Formula, Symmetry, Theory, Remark, Result
PtCo2Ni2Si10, R3m, GGA-PBEsol, -, volume 13.3 Å³ per atom
MgMnRu4Ga2, P4/mmm, GAM, doubtful, formation energy -0.32 eV per atom
Bi3S3Se2, I4/mmm, HSE06+D3(BJ), -, theoretical band gap 0.00 eV
Cd5Se3Te2, R-3m, MS2, doubtful: it includes the strain energy of another functional's geometry, formation energy -0.38 eV per atom